Calculations on orthorhombic MnAgF3 (space group Pnma) with DFT-r2SCAN yield a net moment of 0.00 μB per atom.
With DFT-r2SCAN, we obtain for tetragonal NbLiK2O4 (space group I-4) a net moment of 0.00 μB per atom.
With DFT-r2SCAN, we obtain for rhombohedral NiCuNaF6 (space group R3) a net moment of 0.00 μB per atom.
Calculations on monoclinic AuHgI3 (space group Cc) with r²SCAN+rVV10 yield a net moment of 0.00 μB per atom.
Calculations on tetragonal HfCu2K2S4 (space group P42/mcm) with DFT-PBE yield a net moment of 0.00 μB per atom.
Calculations on monoclinic LiNa2BO3 (space group P21/m) with DFT-r2SCAN yield a net moment of 0.00 μB per atom.
Calculations on SrNiSn3 (space group I4mm) with DFT-r2SCAN yield a net moment of 0.00 μB per atom.
With r²SCAN+rVV10, we obtain for tetragonal Fe2Sr3O4Cl2 (space group I4/mmm) a net moment of 0.00 μB per atom.
With DFT-HSE06, we obtain for monoclinic MnSr2TeO6 (space group P21/c) a net moment of 0.00 μB per atom.
Calculations on tetragonal PtLa4Si2 (space group I-42d) with DFT-r2SCAN yield a net moment of 0.00 μB per atom.
Calculations on tetragonal InNaTe2 (space group I4/mcm) with DFT-r2SCAN yield a net moment of 0.00 μB per atom.
Calculations on orthorhombic AgCsBr2 (space group Cmcm) with HSEsol yield a net moment of 0.00 μB per atom.
With DFT-r2SCAN, we obtain for hexagonal AlTaZrB6 (space group P-6m2) a net moment of 0.00 μB per atom.
With DFT-r2SCAN, we obtain for orthorhombic NiBaS2 (space group Cmcm) a net moment of 0.00 μB per atom.
Calculations on GdTa2Ge2 (space group P4/mmm) with DFT-r2SCAN yield a net moment of 1.43 μB per atom.
Calculations on rhombohedral Au3CuNaK (space group R3m) with DFT-r2SCAN yield a net moment of 0.00 μB per atom.